First-principles data

LAK on r2SCAN geometries run on amorphous InGaZnO4 (cooled at 3 K/ps), O atom (bonded to 3 In and 1 Zn at 2.06 to 2.29 Å), defect-free, quenched sample 8 (remark: such values missed their lab check; a learned potential made the glass) finished: ¹⁷O quadrupole coupling C_Q (eQV_zz/h) = 4.68 MHz
scalar-relativistic r2SCAN run on isolated system of one neutral beryllium atom and one neutral chromium atom, lowest of the calculated electronic states finished: HOMO energy at 2.2 Å = -4.25 eV
LAK on r2SCAN geometries run on amorphous In-Zn mixed oxide with a molar In-to-Zn ratio of 2:1, In atom (neighbours O at 2.07, 2.09, 2.18 and 2.26 Å; H at 2.33 Å; nearest metal Zn at 2.84 Å; 1.97 Å from the defect) at an O vacancy holding one H (charge 0; as H on metal; the missing O was bonded to 2 In and 1 Zn; nearest metals In at 2.0 Å, In at 2.0 Å, Zn at 3.0 Å, Zn at 3.3 Å and In at 3.7 Å) (remark: not checked against measurements; a learned potential made the glass; it may ionize in a larger cell; the isotropic part lacks core polarization; this form is never the stable one in HSE06) finished: isotropic hyperfine constant A_iso of ¹¹⁵In = 278 MHz, principal ¹¹⁵In hyperfine coupling constant of least magnitude = 262 MHz, middle eigenvalue of the In-115 hyperfine matrix (ordered by magnitude) = 263 MHz, ¹¹⁵In hyperfine interaction along the principal axis of strongest coupling = 310 MHz
RPBE ΔSCF on r2SCAN+rVV10 geometries run on clean CoSi2(111) surface with Si–Co–Si trilayer termination, Zr atom (bonded to 3 N and 5 C) of intact adsorbed ZrCp(NMe2)3, coverage 0.91 × 10¹⁴ cm⁻² (remark: not checked against measurements; less sure for a transition metal in a compound) finished: core-level Zr 3d5/2 binding-energy shift (relative to Zr bonded to 3 N and 5 C in gaseous ZrCp(NMe2)3, after adding the adsorbate-free surface's work function) = 0.72 eV
r2SCAN+rVV10 run on Si4O5N2 (amorphous), reaction Si-N + HF → Si-F + H-N of one molecule with one Si-N bond, one site picked for a low-lying TS, d(Si–N) = 1.62 Å, ∠Si–N–Si = 142°, attacked Si bound to 3 N + 1 O, leaving N to 2 Si (remark: this method missed its lab check on reaction energies; a learned potential made the glass; the attacked bond doesn't fully break) finished: reaction energy relative to the gas-phase molecule and the pristine glass (negative = exothermic) = -2.08 eV
optB88-vdW//r2SCAN+rVV10 run on amorphous Si3N4 with 4.3 NH2 and 4.3 NH per nm², reaction NH2* + ethanedithiol → C2H5S2* + NH3 (ethanedithiol = 1,2-ethanedithiol), 1.16 nm² cell (remark: not checked against measurements; its edge-sharing tetrahedra may be unusually reactive; one patch of a glass that a learned potential made; the slab has a lower form) finished: net reaction energy with reactants and products at infinite separation = -0.29 eV
transition-state theory on HSE06-D3(BJ)//r2SCAN+rVV10 run on Si(001)-(2×1)-H surface, reaction SiHCl3(g) + H* → SiHCl2* + HCl(g) (exchange with a surface group; the two bonds swap partners) at a surface Si atom, surface cell area 2.36 nm² (remark: not checked against measurements) finished: common logarithm of the barrier-crossing frequency per free site, in s⁻¹, from the gas at 1 Torr and 400 °C = -9.2, common logarithm of the barrier-crossing frequency per free site, in s⁻¹, from the gas at 1 Torr and 600 °C = -6.5, common logarithm of the barrier-crossing frequency per free site, in s⁻¹, from the gas at 1 Torr and 800 °C = -4.8, common logarithm of the barrier-crossing frequency per free site, in s⁻¹, from the gas at 1 Torr and 1000 °C = -3.6, log10 of the rate constant in s⁻¹ from the adsorbed state at 400 °C = -1.2, log10 of the rate constant in s⁻¹ from the adsorbed state at 600 °C = 2.0
r2SCAN+rVV10 run on N2O adsorbed on a free monolayer of MoS2, with one top S in 16 missing, coverage 0.72 per nm², intact (remark: at best metastable, as a reacted form is lower in r2SCAN+rVV10) finished: shortest N-Mo bond length between adsorbate and surface = 2.10 Å, largest change in nitrogen-nitrogen bond length on adsorption = 0.341 Å, largest change in nitrogen-oxygen bond length on adsorption = -0.004 Å
harmonic transition-state theory on r2SCAN+rVV10//rev-vdW-DF2 run on MoF4(ads) → MoF3(ads) + F(ads) on Si-terminated Mo5Si3(110) (remark: the same calculation in rev-vdW-DF2 missed its lab check on barriers; the saddle is mainly another motion than the bond's breaking; further bonds break past the saddle) finished: log10(k_f/s⁻¹) at 200 °C = 11.9, log10(k_f/s⁻¹) at 300 °C = 12.0, log10(k_f/s⁻¹) at 400 °C = 12.0, log10(k_rev/s⁻¹) at 300 °C, per site at unit coverages = 4.0
ωB97X-D3(BJ) run on gaseous Ga(NH3)⁻, triplet, in loosely held pieces, anion of: amminegallium finished: vibrational zero-point energy = 0.970 eV, ω_min (harmonic) = 94 cm⁻¹, highest harmonic frequency ω_max = 3591 cm⁻¹
harmonic transition-state theory on r2SCAN+rVV10//rev-vdW-DF2 run on β-Mo2N(001) surface reaction MoO(NH)Cl4(ad) + H(ad) → MoO(NH)Cl3(ad) + HCl(ad) (Mo/N termination) (remark: the same calculation in rev-vdW-DF2 missed its lab check on barriers; a much lower path may exist; only an estimate, as no saddle converged; further bonds break past the saddle) finished: log10 of the forward rate constant in site⁻¹ s⁻¹ at 200 °C and unit coverages = -12.7, log10 of the forward rate constant in site⁻¹ s⁻¹ at 300 °C and unit coverages = -8.0, log10 of the forward rate constant in site⁻¹ s⁻¹ at 400 °C and unit coverages = -4.8, log10(k_rev/s⁻¹) at 300 °C, per site at unit coverages = -13.3
RPBE on r2SCAN geometries run on CuAl2 in I4/mcm, Ga migration by the vacancy mechanism, on Al's site, paired with a vacancy of Al (remark: the same calculation in r2SCAN missed its lab check; an upper bound) finished: activation energy of diffusion at a fixed vacancy concentration = 0.52 eV